Calculated properties

Compound & Case & Theory & Remark & Average bond length for the stretching mode [Å] \\
\hline
hydroxylated α-cristobalite SiO$_2$(101) (single silanols, 4.9 OH/nm²) & band of the O-H stretch of OH bonded to Hf and Si (one mode per cell) at the reacting site after the step O-HfCl3* + O → O-HfOCl2* + Cl (earlier: HfCl4 binds at O-H and loses Cl as HCl), cell covering 1.6 square nanometres & PBEsol & the product may have lower forms & 0.982 \\